DFT (r2SCAN) run on ordered In0.5Ga0.5N [I-42d] finished: volume = 13.4 Å³ per atom